Computed values

According to ωB97X-D3(BJ), gaseous ZrCl3(OAc)⁻ (doublet, anion of: (acetato)trichlorozirconium) has a shortest Zr-Cl distance (center to ligand) of 2.424 Å, a longest Zr-Cl distance (center to ligand) of 2.462 Å, a shortest Zr-O distance (center to ligand) of 2.257 Å, a longest Zr-O distance (center to ligand) of 2.272 Å, a smallest Cl-Zr-Cl angle of 105 degrees and a largest Cl-Zr-Cl angle of 115 degrees.

According to ωB97X-D3(BJ), gaseous ZrCl3(NEtMe)⁻ (doublet, anion of: trichloro(ethylmethylamido)zirconium) has a shortest Zr-Cl distance (center to ligand) of 2.448 Å, a longest Zr-Cl distance (center to ligand) of 2.463 Å, a Zr-N distance of 2.039 Å, a smallest Cl-Zr-Cl angle of 102 degrees, a largest Cl-Zr-Cl angle of 132 degrees and a smallest Cl-Zr-N angle of 100 degrees.

At the PBE0-D3(BJ) level, gaseous ZrCl4(py) (py: pyridine) shows a shortest Zr-Cl distance (centre to ligand) of 2.345 Å, a longest Zr-Cl distance (centre to ligand) of 2.358 Å, a Zr-N distance (centre to ligand) of 2.453 Å, an intrinsic atomic orbital charge on the central Zr of 1.28 e and a Bader charge on the central Zr of 2.42 e.

According to ωB97X-D3(BJ), gaseous ZrCl3(OSiH3)⁺ (doublet, cation of: trichloro(siloxo)zirconium) has a shortest Zr-Cl distance (center to ligand) of 2.285 Å, a longest Zr-Cl distance (center to ligand) of 2.426 Å, a Zr-O distance of 1.842 Å, a smallest Cl-Zr-Cl angle of 67 degrees, a largest Cl-Zr-Cl angle of 119 degrees and a smallest Cl-Zr-O angle of 114 degrees.

At the PBE0-D3(BJ) level, gaseous ZrCl3(iPr-amd) (iPr-amd: N,N'-diisopropylacetamidinato) shows a shortest Zr-Cl distance (centre to ligand) of 2.339 Å, a longest Zr-Cl distance (centre to ligand) of 2.379 Å, a shortest Zr-N distance (centre to ligand) of 2.177 Å, a longest Zr-N distance (centre to ligand) of 2.193 Å, an intrinsic atomic orbital charge on the central Zr of 1.36 e and a Bader charge on the central Zr of 2.45 e.

At the PBE0-D3(BJ) level, gaseous ZrCl4(AsH3) shows a shortest Zr-Cl distance (centre to ligand) of 2.331 Å, a longest Zr-Cl distance (centre to ligand) of 2.345 Å, a Zr-As distance (centre to ligand) of 2.996 Å, an intrinsic atomic orbital charge on the central Zr of 1.20 e and a Bader charge on the central Zr of 2.37 e.

According to ωB97X-D3(BJ), gaseous ZrCl3(NSi2H6) (name: trichloro(disilylamido)zirconium) has a shortest Zr-Cl distance (center to ligand) of 2.329 Å, a longest Zr-Cl distance (center to ligand) of 2.343 Å, a Zr-N distance of 2.001 Å, a smallest Cl-Zr-Cl angle of 108 degrees, a largest Cl-Zr-Cl angle of 115 degrees and a smallest Cl-Zr-N angle of 101 degrees.

According to ωB97X-D3(BJ), gaseous ZrCl3(OCH2CF3)⁻ (doublet, anion of: trichloro(2,2,2-trifluoroethoxo)zirconium) has a shortest Zr-Cl distance (center to ligand) of 2.434 Å, a longest Zr-Cl distance (center to ligand) of 2.450 Å, a Zr-O distance of 1.989 Å, a smallest Cl-Zr-Cl angle of 96 degrees, a largest Cl-Zr-Cl angle of 138 degrees and a smallest Cl-Zr-O angle of 91 degrees.

According to PBE0-D3(BJ), gaseous ZrCl2(NMe2)2 has a shortest Zr-Cl distance (centre to ligand) of 2.377 Å, a longest Zr-Cl distance (centre to ligand) of 2.387 Å, a Zr-N distance (centre to ligand) of 1.996 Å, an intrinsic atomic orbital charge on the central Zr of 1.32 e and a Bader charge on the central Zr of 2.36 e.

At the ωB97X-D3(BJ) level, gaseous ZrCl4(OH2)⁺ (doublet, cation of: aquatetrachlorozirconium) shows a shortest Zr-Cl distance (center to ligand) of 2.269 Å, a longest Zr-Cl distance (center to ligand) of 2.464 Å, a Zr-O distance of 2.222 Å, a smallest Cl-Zr-Cl angle of 64 degrees, a largest Cl-Zr-Cl angle of 130 degrees and a smallest Cl-Zr-O angle of 83 degrees.

At the ωB97X-D3(BJ) level, gaseous ZrCl2(NEt2)⁺ (singlet, rearranged, cation of: dichloro(diethylamido)zirconium) shows a shortest Zr-Cl distance of 2.297 Å and a Zr-N distance of 1.924 Å.